Computed values

According to PBEsol, a sheet of ClINi (under an in-plane biaxial strain of -1.2%) (remark: doubtful) has a largest atomic spin magnetic moment of 1.276 μ_B and an elastic strain energy of 2.801 meV/atom.